Simulation summary

Crystal	Symmetry	Functional	Result
ScCoSi₃	I4mm	DFT-r2SCAN	mean Bader charge (Sc) 1.61 e; mean Bader charge (Co) -1.46 e; mean Bader charge (Si) -0.05 e
Sr₅In₂Bi₆	Pbam	r2SCAN+rVV10	mean Bader charge (Sr) 1.38 e; mean Bader charge (In) 0.15 e; mean Bader charge (Bi) -1.20 e
Sr2Al2SiO7	P21	DFT-r2SCAN	mean Bader charge (Sr) 1.66 e; mean Bader charge (Al) 2.56 e; mean Bader charge (Si) 3.31 e; mean Bader charge (O) -1.68 e
NiGa₂GeO₆	C2/c	r2SCAN+U	mean Bader charge (Ni) 1.35 e; mean Bader charge (Ga) 1.95 e; mean Bader charge (Ge) 2.57 e; mean Bader charge (O) -1.30 e
FrH4I3	C2/m	r2SCAN+rVV10	mean Bader charge (Fr) 0.84 e; mean Bader charge (H) -0.01 e; mean Bader charge (I) -0.27 e
La₈Ge₅As	I-4	DFT-r2SCAN	mean Bader charge (La) 1.39 e; mean Bader charge (Ge) -1.87 e; mean Bader charge (As) -1.77 e
ErMn₆Sn₆	P6/mmm	DFT-r2SCAN	mean Bader charge (Er) 1.51 e; mean Bader charge (Mn) 0.26 e; mean Bader charge (Sn) -0.51 e
PdVSe₄	C2/m	r2SCAN+rVV10	mean Bader charge (Pd) 0.30 e; mean Bader charge (V) 1.42 e; mean Bader charge (Se) -0.43 e
magnesium tetraphosphide (MgP₄)	P4₁2₁2	DFT-r2SCAN	mean Bader charge (Mg) 1.65 e; mean Bader charge (P) -0.41 e
Na₅AuSe₁₂	P2₁	r2SCAN+rVV10	mean Bader charge (Na) 0.85 e; mean Bader charge (Au) 0.11 e; mean Bader charge (Se) -0.36 e
MgCu₅Au₇	Imm2	DFT-r2SCAN	mean Bader charge (Mg) 1.66 e; mean Bader charge (Cu) 0.26 e; mean Bader charge (Au) -0.42 e
Cu(HSeO₃)₂·2H₂O	P2₁/c	r2SCAN+U+rVV10	mean Bader charge (Cu) 1.29 e; mean Bader charge (H) 0.64 e; mean Bader charge (Se) 2.10 e; mean Bader charge (O) -1.16 e
BaZnVF7	P21/c	r2SCAN+U	mean Bader charge (Ba) 1.77 e; mean Bader charge (Zn) 1.51 e; mean Bader charge (V) 2.11 e; mean Bader charge (F) -0.77 e
C₇H₅N₄Tl	C2/c	r2SCAN+rVV10	mean Bader charge (Tl) 0.79 e; mean Bader charge (C) 0.12 e; mean Bader charge (N) -0.48 e; mean Bader charge (H) 0.05 e
ordered LaMg₁.₅Zn₀.₅Ni	Cm	DFT-r2SCAN	mean Bader charge (La) 1.08 e; mean Bader charge (Mg) 1.13 e; mean Bader charge (Ni) -2.22 e; mean Bader charge (Zn) -0.87 e
Co₃Mn₃V₂O₁₆	P1	r2SCAN+U	mean Bader charge (Co) 1.58 e; mean Bader charge (Mn) 1.99 e; mean Bader charge (V) 2.37 e; mean Bader charge (O) -0.97 e
Ca₂CoZrO₆	P2₁/c	r2SCAN+U	mean Bader charge (Ca) 1.60 e; mean Bader charge (Co) 1.74 e; mean Bader charge (Zr) 2.59 e; mean Bader charge (O) -1.25 e
Y₃Zr₇Ir₄	C2/m	DFT-r2SCAN	mean Bader charge (Y) 1.57 e; mean Bader charge (Zr) 0.96 e; mean Bader charge (Ir) -2.87 e
Pd6Cu2Au	Fmmm	DFT-r2SCAN	mean Bader charge (Pd) -0.06 e; mean Bader charge (Cu) 0.31 e; mean Bader charge (Au) -0.24 e
Ca2HfIr4Ge3	P-4m2	DFT-r2SCAN	mean Bader charge (Ca) 1.43 e; mean Bader charge (Hf) 1.65 e; mean Bader charge (Ir) -1.25 e; mean Bader charge (Ge) 0.16 e
Ca5P3	Pnma	r2SCAN+rVV10	mean Bader charge (Ca) 1.34 e; mean Bader charge (P) -2.13 e
CaMg₅Ag₆	Immm	DFT-r2SCAN	mean Bader charge (Ca) 1.34 e; mean Bader charge (Mg) 1.52 e; mean Bader charge (Ag) -1.49 e
Ti₃Pt₂Ga₄	C2/m	DFT-r2SCAN	mean Bader charge (Ti) 1.30 e; mean Bader charge (Pt) -1.75 e; mean Bader charge (Ga) -0.10 e
NiSiSe3	C2/m	r2SCAN+rVV10	mean Bader charge (Ni) 0.41 e; mean Bader charge (Si) 2.15 e; mean Bader charge (Se) -0.86 e